{"compound": "baddeleyite (zirconium oxide)", "system": "Ca_{Zr}–Cl_{O} center, charge -2, spin 1/2, on the O site with 3 Zr at a mean 2.09 Å, about C1 symmetry, nucleus: Zr with 6 O at 2.05 to 2.29 Å and 1 Cl at 2.47 Å, with the most spin", "method": "HSE06", "remark": "hardly checked against measurements for such a metal; much of the isotropic part may be the PAW potential's error; the isotropic part is numerically unsure by about 3 MHz; the orbital term is left out, and may be large; the isotropic part lacks core polarization", "principal ⁹¹Zr hyperfine value (smallest in size) [MHz]": 35.8, "principal ⁹¹Zr hyperfine value (middle in size) [MHz]": 55.7, "principal ⁹¹Zr hyperfine value (largest in size) [MHz]": 75.6}